Simulation summary

Calculations on Sr vacancy in Sr(OH)2 in Pnma with r2SCAN with HSE06 band edges (remark: further charges may be stable) yield a trap level Et − Ev (3+/2+) of 0.34 eV, a trap depth Ec − Et (3+/2+) of 5.57 eV, a trap level Et − Ev (2+/1+) of 0.90 eV, a trap depth Ec − Et (2+/1+) of 5.02 eV, a trap level Et − Ev (1-/2-) of 2.54 eV and a trap depth Ec − Et (1-/2-) of 3.38 eV.
Calculations on a La interstitial in tetragonal LaOF with DD-RSH-CAM yield a trap level Et − Ev (3+/2+) of 4.64 eV and a trap depth Ec − Et (3+/2+) of 3.42 eV.
Calculations on an Al-on-Si substitution in CaMg3SiN4 in No. 88 with r2SCAN with HSE06 band edges (remark: further charges may be stable) yield a trap level Et − Ev (0/1-) of 0.80 eV and a trap depth Ec − Et (0/1-) of 2.90 eV.
Calculations on H in an interstitial position in CuAu-ordered In0.5Al0.5As with DD-RSH-CAM yield a trap level Et − Ev (1+/1-) of 1.01 eV and a trap depth Ec − Et (1+/1-) of 0.67 eV.